First-principles data

SrTiNiAs2 [I-4m2] by DFT (PBEsol) -> lowest optical phonon frequency at Γ (imaginary shown as negative) 94.33 cm-1
ZrNbAlC [P-3m1] by DFT (PBEsol) -> lowest optical phonon frequency at Γ (imaginary shown as negative) 75.69 cm-1
Sr5Au4Ge [P4/mmm] by MACE-MPA-0 (machine-learned potential) -> lowest optical phonon frequency at Γ (imaginary shown as negative) 24.25 cm-1
Mg2Au3Ag4 [C2/m] by PET-OMat-S (machine-learned potential) -> lowest optical phonon frequency at Γ (imaginary shown as negative) 49.79 cm-1
PtSiS [Pca21] by PET-OMAD-S (machine-learned potential) -> lowest optical phonon frequency at Γ (imaginary shown as negative) 111.8 cm-1
VW2Si6 [Immm] by PET-OMat-S (machine-learned potential) -> lowest optical phonon frequency at Γ (imaginary shown as negative) 135.2 cm-1
MgHgZnS3 [Imm2] by DFT (PBEsol) -> lowest optical phonon frequency at Γ (imaginary shown as negative) 36.57 cm-1
HfZrTi2As2 [I4mm] by DFT (PBEsol) -> lowest optical phonon frequency at Γ (imaginary shown as negative) 105.9 cm-1
Co3CuAl2 [P3m1] by EAM (force field) (remark: doubtful: it relaxed to a cell whose proportions differ from the given one's by over 8%) -> lowest optical phonon frequency at Γ (imaginary shown as negative) 44.66 cm-1
IrNiSi4 [R-3m] by SevenNet-l3i5 (machine-learned potential) -> lowest optical phonon frequency at Γ (imaginary shown as negative) 60.58 cm-1
TiNbAu [P4/nmm] by PET-MAD-S 1.6 (machine-learned potential) -> lowest optical phonon frequency at Γ (imaginary shown as negative) 79.58 cm-1
ordered Cd0.75Zn0.25S0.5Te0.5 [P3m1] by DFT (PBEsol) -> lowest optical phonon frequency at Γ (imaginary shown as negative) 23.36 cm-1
ScSnO2 [R-3m] by MACE-MPA-0 (machine-learned potential) -> lowest optical phonon frequency at Γ (imaginary shown as negative) 45.91 cm-1
NiAg2Al4 [I4mm] by DFT (PBEsol) -> lowest optical phonon frequency at Γ (imaginary shown as negative) 22.91 cm-1
MoPt2Ag [P4/mmm] by EAM (force field) -> lowest optical phonon frequency at Γ (imaginary shown as negative) 63.22 cm-1
ordered Hg0.4Zn0.6Se0.8Te0.2 [Imm2] by DFT (PBEsol) -> lowest optical phonon frequency at Γ (imaginary shown as negative) 16.04 cm-1
RhPt5 [Cmmm] by DFT (PBEsol) -> lowest optical phonon frequency at Γ (imaginary shown as negative) 106.7 cm-1
Ti3Fe2Ga [P4/mmm] by SevenNet-0 (machine-learned potential) -> lowest optical phonon frequency at Γ (imaginary shown as negative) 59.50 cm-1
Nb3WMo8 [Immm] by MACE-MPA-0 (machine-learned potential) -> lowest optical phonon frequency at Γ (imaginary shown as negative) 134.3 cm-1
Rb3As2 [C2/c] by DFT (PBEsol) -> lowest optical phonon frequency at Γ (imaginary shown as negative) 45.73 cm-1
BaBi2O6 [P-31m] by DFT (PBEsol) -> lowest optical phonon frequency at Γ (imaginary shown as negative) 84.84 cm-1
MnPt5Ni6 [Cmmm] by PET-OMat-S (machine-learned potential) -> lowest optical phonon frequency at Γ (imaginary shown as negative) 82.72 cm-1
CsNa2F3 [Immm] by DFT (PBEsol) -> lowest optical phonon frequency at Γ (imaginary shown as negative) 63.41 cm-1
PtNi2Si4 [R-3m] by PET-OMat-S (machine-learned potential) -> lowest optical phonon frequency at Γ (imaginary shown as negative) 69.19 cm-1